Calculated properties

Calculations on monoclinic Ca1 Se1 Sr5 Te5 in Cm with PET-MAD-S 1.6+D3(BJ) (machine-learned potential) yield a formation energy of -2.12 eV per atom. With PBEsol, we obtain for Rb2Na2Cu2SbP in Pm a shear modulus (Hill average) of 10.15 GPa, a Young's modulus (Hill average) of 26.91 GPa, a highest zone-centre vibration of the computed cell of 362.3 cm⁻¹, a Poisson's ratio (Hill average) of 0.325, a longitudinal speed of sound in a polycrystal of 3.146 km/s and a transverse speed of sound in a polycrystal of 1.601 km/s. Calculations on trigonal Mo6 Ta2 Ti1(10-10) surface in P-31m (13.3-Å-thick slab) with PBEsol yield a density of states within about 0.2 eV of the Fermi level of 0.822 states/eV per atom. With r2SCAN, we obtain for monoclinic Al4 Au8 Y1 in C2/m a density of states within about 0.4 eV of the Fermi level of 0.323 states/eV per atom. With HSE06, we obtain for tetragonal Cu1 Ta5 W4(110) surface in P4/mmm (6.8-Å-thick slab) a work function of 4.95 eV. With SevenNet-0 (machine-learned potential), we obtain for tetragonal Mn1 Nb4 Ta3 in P4/mmm a bulk modulus of 197 GPa. With r2SCAN, we obtain for tetragonal ordered Ta0.2Nb0.8Mn in P4/mmm a density of states within about 0.2 eV of the Fermi level of 0.261 states/eV per atom. With M05, we obtain for Ag_Cu in delafossite YCuO2 in R-3m (substitution level 1/7) a computed widest gap near the Fermi level of 5.083 eV and a computed gap between filled and empty levels of 5.083 eV. In the lab, undoped YCuO2 (phase not stated) shows an optical gap of 3.5 eV.